gaseous La(NH2)(OEt)2 (name: amidodiethoxolanthanum) was studied in binary-encounter-Bethe (BEB) theory on Hartree-Fock orbitals with an ωB97M-V threshold (remark: not checked against measurements), where its Maxwellian electron-impact ionization rate coefficient at T_e = 2 eV equals 6e-16 m³/s, its Maxwellian electron-impact ionization rate coefficient at T_e = 3 eV equals 4.5e-15 m³/s, its Maxwellian electron-impact ionization rate coefficient at T_e = 5 eV equals 2.8e-14 m³/s and its Maxwellian electron-impact ionization rate coefficient at T_e = 10 eV equals 1.5e-13 m³/s.